Computed values

We ran r²SCAN on Sc7 Zr5 (#8) and found that its plasma energy ħω_p is 2.07 eV, its root-mean-square Fermi velocity is 1.87 ×10⁵ m/s, its λ × ρ_0 is 23.6 ×10⁻¹⁶ Ω m², its ω_p,min is 1.62 eV, its ħω_p (max) is 2.43 eV and its ρ × λ (best axis) is 18.2 ×10⁻¹⁶ Ω m².
When Cu1 Ti2 (#63) is calculated with r²SCAN, the plasma energy ħω_p is 2.64 eV, the root-mean-square Fermi velocity is 2.01 ×10⁵ m/s, the λ × ρ_0 is 16.2 ×10⁻¹⁶ Ω m², the ω_p,min is 1.89 eV, the ħω_p (max) is 3.04 eV and the ρ × λ (best axis) is 12.6 ×10⁻¹⁶ Ω m².
When LaFe5Al7 (Imm2) is calculated with r²SCAN, the plasma energy ħω_p is 3.41 eV, the root-mean-square Fermi velocity is 3.64 ×10⁵ m/s, the λ × ρ_0 is 18.1 ×10⁻¹⁶ Ω m², the ω_p,min is 3.02 eV, the ħω_p (max) is 3.89 eV and the ρ × λ (best axis) is 15.0 ×10⁻¹⁶ Ω m².
We ran r²SCAN on Ca2NiRh4Sb3 (P-4m2) and found that its plasma energy ħω_p is 3.19 eV, its root-mean-square Fermi velocity is 3.64 ×10⁵ m/s, its λ × ρ_0 is 19.9 ×10⁻¹⁶ Ω m², its ω_p,min is 2.81 eV, its ħω_p (max) is 3.36 eV and its ρ × λ (best axis) is 17.9 ×10⁻¹⁶ Ω m².
We ran r²SCAN on Ge1 Ta1 W1 (#189) and found that its plasma energy ħω_p is 2.56 eV, its root-mean-square Fermi velocity is 3.71 ×10⁵ m/s, its λ × ρ_0 is 29.0 ×10⁻¹⁶ Ω m², its ω_p,min is 2.08 eV, its ħω_p (max) is 3.33 eV and its ρ × λ (best axis) is 17.0 ×10⁻¹⁶ Ω m².
When Y2Ir2Sn (Immm) is calculated with r²SCAN, the plasma energy ħω_p is 3.83 eV, the root-mean-square Fermi velocity is 4.74 ×10⁵ m/s, the λ × ρ_0 is 17.1 ×10⁻¹⁶ Ω m², the ω_p,min is 3.07 eV, the ħω_p (max) is 4.80 eV and the ρ × λ (best axis) is 11.9 ×10⁻¹⁶ Ω m².
When Al1 Bi1 Sr1 (#62) is calculated with r2SCAN+rVV10, the plasma energy ħω_p is 1.50 eV, the root-mean-square Fermi velocity is 3.92 ×10⁵ m/s, the λ × ρ_0 is 93.5 ×10⁻¹⁶ Ω m², the ω_p,min is 1.17 eV, the ħω_p (max) is 1.92 eV and the ρ × λ (best axis) is 57.5 ×10⁻¹⁶ Ω m².
We ran r²SCAN on Cr1 Ru1 V2 (#123) and found that its plasma energy ħω_p is 4.91 eV, its root-mean-square Fermi velocity is 4.82 ×10⁵ m/s, its λ × ρ_0 is 10.6 ×10⁻¹⁶ Ω m², its ω_p,min is 4.85 eV, its ħω_p (max) is 4.94 eV and its ρ × λ (best axis) is 10.5 ×10⁻¹⁶ Ω m².
When Chevrel-phase NdMo6S8 is calculated with r²SCAN, the plasma energy ħω_p is 1.43 eV, the root-mean-square Fermi velocity is 1.91 ×10⁵ m/s, the λ × ρ_0 is 47.7 ×10⁻¹⁶ Ω m², the ω_p,min is 1.08 eV, the ħω_p (max) is 1.95 eV and the ρ × λ (best axis) is 24.8 ×10⁻¹⁶ Ω m².
We ran r²SCAN on Pa3Hg (P4/mmm) and found that its plasma energy ħω_p is 5.48 eV, its root-mean-square Fermi velocity is 4.07 ×10⁵ m/s, its λ × ρ_0 is 7.48 ×10⁻¹⁶ Ω m², its ω_p,min is 5.12 eV, its ħω_p (max) is 6.13 eV and its ρ × λ (best axis) is 5.91 ×10⁻¹⁶ Ω m².
When NbMnCo (Imma) is calculated with r²SCAN, the plasma energy ħω_p is 3.30 eV, the root-mean-square Fermi velocity is 2.39 ×10⁵ m/s, the λ × ρ_0 is 11.7 ×10⁻¹⁶ Ω m², the ω_p,min is 3.19 eV, the ħω_p (max) is 3.40 eV and the ρ × λ (best axis) is 11.4 ×10⁻¹⁶ Ω m².
When Ag1 Au4 Zn8 (#25) is calculated with r²SCAN, the plasma energy ħω_p is 6.30 eV, the root-mean-square Fermi velocity is 9.79 ×10⁵ m/s, the λ × ρ_0 is 13.0 ×10⁻¹⁶ Ω m², the ω_p,min is 4.68 eV, the ħω_p (max) is 7.47 eV and the ρ × λ (best axis) is 9.99 ×10⁻¹⁶ Ω m².
When Mo4 Zr1 (#87) is calculated with r²SCAN, the plasma energy ħω_p is 6.40 eV, the root-mean-square Fermi velocity is 7.02 ×10⁵ m/s, the λ × ρ_0 is 8.86 ×10⁻¹⁶ Ω m², the ω_p,min is 6.11 eV, the ħω_p (max) is 6.95 eV and the ρ × λ (best axis) is 7.53 ×10⁻¹⁶ Ω m².
When Co5 Fe2 (#2) is calculated with r²SCAN, the plasma energy ħω_p is 7.12 eV, the root-mean-square Fermi velocity is 5.34 ×10⁵ m/s, the λ × ρ_0 is 7.09 ×10⁻¹⁶ Ω m², the ω_p,min is 6.81 eV, the ħω_p (max) is 7.64 eV and the ρ × λ (best axis) is 5.97 ×10⁻¹⁶ Ω m².
When Co1 Ge4 Pt3 Y2 (#115) is calculated with r²SCAN, the plasma energy ħω_p is 3.24 eV, the root-mean-square Fermi velocity is 4.06 ×10⁵ m/s, the λ × ρ_0 is 20.6 ×10⁻¹⁶ Ω m², the ω_p,min is 3.13 eV, the ħω_p (max) is 3.30 eV and the ρ × λ (best axis) is 19.9 ×10⁻¹⁶ Ω m².
When C3 Ge3 Ta2 Ti4 (#15) is calculated with r²SCAN, the plasma energy ħω_p is 4.68 eV, the root-mean-square Fermi velocity is 5.45 ×10⁵ m/s, the λ × ρ_0 is 13.1 ×10⁻¹⁶ Ω m², the ω_p,min is 3.69 eV, the ħω_p (max) is 5.11 eV and the ρ × λ (best axis) is 11.5 ×10⁻¹⁶ Ω m².
We ran r2SCAN+U on AgCo(SO4)2 (C2/m) and found that its plasma energy ħω_p is 0.39 eV, its root-mean-square Fermi velocity is 0.99 ×10⁵ m/s, its λ × ρ_0 is 335 ×10⁻¹⁶ Ω m², its ω_p,min is 0.25 eV, its ħω_p (max) is 0.46 eV and its ρ × λ (best axis) is 247 ×10⁻¹⁶ Ω m².
When Cu1 Mg1 Ru1 Zn1 (#47) is calculated with r²SCAN, the plasma energy ħω_p is 4.67 eV, the root-mean-square Fermi velocity is 5.27 ×10⁵ m/s, the λ × ρ_0 is 12.8 ×10⁻¹⁶ Ω m², the ω_p,min is 3.34 eV, the ħω_p (max) is 5.60 eV and the ρ × λ (best axis) is 9.77 ×10⁻¹⁶ Ω m².
We ran r²SCAN on Ca2 Ga1 O1 Sr1 (#123) and found that its plasma energy ħω_p is 3.23 eV, its root-mean-square Fermi velocity is 4.02 ×10⁵ m/s, its λ × ρ_0 is 22.6 ×10⁻¹⁶ Ω m², its ω_p,min is 1.89 eV, its ħω_p (max) is 3.73 eV and its ρ × λ (best axis) is 16.4 ×10⁻¹⁶ Ω m².
We ran r²SCAN on Sc1 Ti2 V1 (#123) and found that its plasma energy ħω_p is 2.90 eV, its root-mean-square Fermi velocity is 2.78 ×10⁵ m/s, its λ × ρ_0 is 17.0 ×10⁻¹⁶ Ω m², its ω_p,min is 2.80 eV, its ħω_p (max) is 2.96 eV and its ρ × λ (best axis) is 16.0 ×10⁻¹⁶ Ω m².
We ran r²SCAN on Zr2Ti4Zn3C3 (C2/c) and found that its plasma energy ħω_p is 2.42 eV, its root-mean-square Fermi velocity is 2.41 ×10⁵ m/s, its λ × ρ_0 is 23.3 ×10⁻¹⁶ Ω m², its ω_p,min is 1.50 eV, its ħω_p (max) is 2.82 eV and its ρ × λ (best axis) is 18.3 ×10⁻¹⁶ Ω m².
When Y5Sb3 (P63/mcm) is calculated with r2SCAN+rVV10, the plasma energy ħω_p is 2.48 eV, the root-mean-square Fermi velocity is 3.21 ×10⁵ m/s, the λ × ρ_0 is 28.8 ×10⁻¹⁶ Ω m², the ω_p,min is 2.05 eV, the ħω_p (max) is 3.16 eV and the ρ × λ (best axis) is 18.9 ×10⁻¹⁶ Ω m².
We ran r²SCAN on F1 O1 Ru1 (#92) and found that its plasma energy ħω_p is 0.27 eV, its root-mean-square Fermi velocity is 1.68 ×10⁵ m/s, its ω_p,min is 0.23 eV and its ħω_p (max) is 0.32 eV.
When Au1 Ba1 Ca1 Si3 (#69) is calculated with r²SCAN, the plasma energy ħω_p is 1.62 eV, the root-mean-square Fermi velocity is 3.60 ×10⁵ m/s, the λ × ρ_0 is 73.7 ×10⁻¹⁶ Ω m², the ω_p,min is 1.10 eV, the ħω_p (max) is 2.23 eV and the ρ × λ (best axis) is 39.9 ×10⁻¹⁶ Ω m².